Computed values

Sc8ZrN6 in R-3 by DFT (r2SCAN) → λ⟨ω²⟩ (r2SCAN) 501 meV², α²F-weighted log-average phonon energy from r2SCAN 38.5 meV
ScZr2N3 in P6_3mc, No. 186 by DFT (r2SCAN) → λ⟨ω²⟩ (r2SCAN) 519 meV², α²F-weighted log-average phonon energy from r2SCAN 39.1 meV